[r²SCAN+D4] alpha-TeO2 (100) surface, t_film = 12.1 Å (remark: doubtful: it includes the strain energy of another functional's geometry): E_surf = 0.60 J m-2
[DFT-PBEsol] In2PSb (010) surface [P21/m, monoclinic], t_film = 5.5 Å: E_surf = 0.46 J m-2
[PET-OMAD-S (machine-learned potential)] Ta2Mo (100) surface [C2/m, monoclinic], t_film = 12.0 Å: E_surf = 3.08 J m-2
[DFT-PBEsol] SrCuBi (11-20) surface [P63/mmc, hexagonal], t_film = 6.9 Å: E_surf = 0.82 J m-2
[SevenNet-0 (machine-learned potential)] Ni7Zn3 (010) surface [C2/m, monoclinic], t_film = 7.2 Å: E_surf = 1.71 J m-2
[DFT-PBEsol] TaAu5 (10-10) surface [P-62m, hexagonal], t_film = 8.5 Å: E_surf = 1.51 J m-2
[TM] MgHgSe2 [Pna21], (100) surface, 11.1 Å film (remark: doubtful: it includes the strain energy of another functional's geometry): E_surf = 0.32 J m-2
[BLYP] ScHf4N4 (001) surface [I4/m, tetragonal], t_film = 4.5 Å (remark: doubtful: it includes the strain energy of another functional's geometry): E_surf = 1.21 J m-2
[DFT-HSE06] Sc3Pd2Al3Si (10-10) surface [P-62m, hexagonal], t_film = 18.4 Å (remark: doubtful: it includes the strain energy of another functional's geometry): E_surf = 1.59 J m-2
[DFT-r2SCAN] CaIrB (100) surface [C2/m, monoclinic], t_film = 10.5 Å: E_surf = 1.90 J m-2
[DFT-r2SCAN] Zr2CoSi [Pmc21], (010) surface, 5.3 Å film: E_surf = 2.20 J m-2
[MACE-MPA-0 (machine-learned potential)] RhNi4 (110) surface [I4/mmm, tetragonal], t_film = 5.4 Å: E_surf = 2.30 J m-2
[HSE12] AuSbS2 (001) surface [P-1, triclinic], t_film = 11.9 Å (remark: doubtful: it includes the strain energy of another functional's geometry): E_surf = 0.15 J m-2
[DFT-HSE06] ScTi2Ga4 [I4/mmm], (101) surface, 4.2 Å film (remark: doubtful: it includes the strain energy of another functional's geometry): E_surf = 1.60 J m-2
[DFT-PBEsol] SrTiO3 (10-11) surface [R-3, rhombohedral], t_film = 17.8 Å: E_surf = 0.70 J m-2
[DFT-HSE06] Y3Ag2In (101) surface [P4/mmm, tetragonal], t_film = 13.7 Å (remark: doubtful: it includes the strain energy of another functional's geometry): E_surf = 1.18 J m-2